Sr2PdPtBi2 [Pc]
functional: LDA
calculated electronic band gap: 0.0 eV